Computed values

| Compound | Space group | Functional | Remark | Elastic Debye temperature θ$_{D}$ [K] |
|---|---|---|---|---|
| Mg10Al3In | Cm | PET-MAD-S 1.6 (machine-learned potential) | - | 379.1 |
| Cs$_{3}$K$_{3}$ZnSe$_{4}$ | P6$_{3}$mc, no. 186 | PET-OMat-S (machine-learned potential) | - | 136.4 |
| HfGeSi$_{4}$N$_{8}$ | R3m, no. 160 | PET-OMAD-S (machine-learned potential) | - | 850.3 |
| In2GaAl2N5 | Imm2 | PET-OMat-S (machine-learned potential) | - | 560.0 |
| GaAl$_{4}$P$_{4}$As | Cm, no. 8 | MACE-MPA-0 (machine-learned potential) | - | 458.3 |
| Mg$_{2}$SnSiN$_{4}$ | P2$_{1}$, no. 4 | SevenNet-0 (machine-learned potential) | - | 591.6 |
| Ba$_{3}$CdFe$_{2}$O$_{6}$ | C2/m, no. 12 | SevenNet-l3i5 (machine-learned potential) | - | 351.2 |
| Y$_{3}$LuHf$_{8}$Zr$_{4}$ | P-6m2, no. 187 | MACE-MPA-0 (machine-learned potential) | - | 231.0 |
| Cu$_{2}$AlInSe$_{4}$ | I-4, no. 82 | PET-OMAD-S (machine-learned potential) | - | 243.6 |
| ordered Rb$_{0.75}$Na$_{0.25}$F | Pm-3m, no. 221 | DFT-PBEsol | - | 256.3 |
| V$_{2}$Pt$_{5}$NiSi$_{8}$ | Pm, no. 6 | SevenNet-l3i5 (machine-learned potential) | - | 318.5 |
| Ca$_{2}$ZrTiO$_{6}$ | C2/m, no. 12 | SevenNet-l3i5 (machine-learned potential) | - | 631.9 |
| YScIn$_{2}$N$_{4}$ | C2/m, no. 12 | DFT-PBEsol | - | 531.3 |
| Cd2TeS | P-4m2 | Stillinger-Weber (force field) | - | 236.2 |
| CdSnO$_{3}$ | C2/m, no. 12 | DFT-PBE | - | 372.5 |
| ordered Sn$_{0.25}$Si$_{0.25}$Ge$_{0.5}$ | P-4m2, no. 115 | DFT-r2SCAN | - | 350.4 |
| SnGe3 | P-4m2 | GFN1-xTB (tight binding) | - | 252.8 |
| Zn$_{3}$STe$_{2}$ | I-4m2, no. 119 | DFT-PBE | - | 247.3 |
| Cd$_{4}$SO$_{3}$ | Pm-3m, no. 221 | DFT (LDA) | - | 361.8 |
| SnC2Si5 | Cm | MACE-MPA-0 (machine-learned potential) | - | 485.1 |
| Al$_{4}$AsP$_{3}$O$_{16}$ | I-4, no. 82 | MACE-MPA-0+D3(BJ) (machine-learned potential) | - | 383.5 |
| Li$_{2}$HgI$_{4}$ | P-42m, no. 111 | DFT-PBE | - | 101.7 |
| Mo$_{2}$WO$_{9}$ | Cmmm, no. 65 | PET-OMAD-S (machine-learned potential) | - | 626.9 |
| GeSi$_{3}$C$_{3}$Sn | Pmm2, no. 25 | MACE-MPA-0 (machine-learned potential) | - | 502.8 |
| Ba$_{2}$SO$_{5}$ | C2/m, no. 12 | SevenNet-l3i5 (machine-learned potential) | - | 202.5 |
| EuAg$_{2}$Au$_{3}$ | P6/mmm, no. 191 | MACE-MPA-0 (machine-learned potential) | - | 179.4 |
| Mn$_{6}$MgInC$_{2}$ | Fm-3m, no. 225 | DFT-r2SCAN | doubtful | 515.8 |
| InAlO$_{3}$ | Cm, no. 8 | MACE-MPA-0+D3(BJ) (machine-learned potential) | - | 482.9 |
| ordered Zn$_{0.25}$Cd$_{0.75}$S | P-43m, no. 215 | Stillinger-Weber (force field) | - | 331.0 |
| Ba$_{4}$BiAsSb$_{2}$O$_{12}$ | I4/mmm, no. 139 | MACE-MPA-0 (machine-learned potential) | - | 396.0 |
| HfZrSiGeO$_{8}$ | I-4m2, no. 119 | MACE-MPA-0 (machine-learned potential) | - | 555.3 |
| VW2N3 | Amm2 | DFT-PBE | - | 611.5 |